Task: estimate the r²SCAN result for orthorhombic Nb2 S1 Se1 (Pmm2) (superlattice with 2/2 periodicity).
Answer: V/N 17 A^3/atom

Task: estimate the PET-OMat-S (machine-learned potential) result for Nb2Co (I4/mcm).
Answer: V/N 16 A^3/atom